{"formula": "hafnium zirconium selenide (HfZrSe₄)", "sg": "R3̄m, rhombohedral", "case": "+3% (0001) biaxial strain, out-of-plane dimension fixed", "xc": "DFT-PBEsol", "density of states within about 0.2 eV of the Fermi level [states/eV per atom]": 0.293, "energy relative to the unstrained cell [meV/atom]": 26.80, "mean in-plane stress, positive in tension [GPa]": 6.393}
{"formula": "Sn₂Sb₂Te₅", "sg": "P1, triclinic", "xc": "DFT-PBEsol", "lattice constant a [Å]": 6.167, "lattice constant b [Å]": 7.520, "lattice constant c [Å]": 7.531, "density [g/cm³]": 6.387, "mean distance to the nearest neighbour [Å]": 2.981}